DFT results

Q: What does r²SCAN give for a Ga atom (bonded to 4 O; 3.11 Å from the defect) at an O vacancy (charge +2; the missing O was bonded to 2 Ga and 1 Zn; nearest metals Ga at 2.3 Å, Zn at 2.4 Å, Ga at 2.4 Å, Ga at 3.1 Å and In at 3.5 Å) in amorphous InGaZnO4 (remark: not checked against measurements; a learned potential made the glass; without the cell's charged background, about 0.2 eV higher per unit of positive charge; with the core hole its sign may differ)?
A: The initial-state Ga 1s binding-energy shift (relative to its element's mean in the defect-free film) is 0.07 eV and the initial-state Ga 1s binding-energy shift (relative to the same atom without the defect) is 0.09 eV.

Q: What does r²SCAN give for a Ga atom (bonded to 4 O; 2.80 Å from the defect) at interstitial H (charge -1; as H on metal; nearest metals In at 1.9 Å, Ga at 2.0 Å, Ga at 2.1 Å, Ga at 2.8 Å and Zn at 3.4 Å) in amorphous In-Ga-Zn oxide (In:Ga:Zn = 4:2:3) (remark: not checked against measurements; a learned potential made the glass; usually not the lowest form at this charge; without the cell's charged background, about 0.2 eV higher per unit of positive charge; with the core hole its sign may differ)?
A: The initial-state Ga 1s binding-energy shift (relative to its element's mean in the defect-free film) is -0.20 eV and the initial-state Ga 1s binding-energy shift (relative to the same atom without the defect) is 0.01 eV.